DFT results

Mg3CdTe4 in P-43m
functional: r²SCAN+rVV10
lattice thermal conductivity along the a axis at 300 K from the Boltzmann transport equation with r2SCAN: 6.62 W m-1 K-1
b-axis lattice thermal conductivity at 300 K from the Boltzmann transport equation with r2SCAN: 6.62 W m-1 K-1
lattice thermal conductivity along the c axis at 300 K (BTE, r2SCAN): 6.62 W m-1 K-1
phonon mean-free-path at a normalised accumulated thermal conductivity of 0.5 at 300 K (Peierls–Boltzmann equation, r²SCAN): 122.5 nm
lattice contribution to the thermal conductivity at 300 K (directional average, single isotope per element, r2SCAN + BTE): 6.79 W m-1 K-1
r2SCAN BTE 4ph share of heat-carrying phonon scattering at T = 300 K: 19.4 %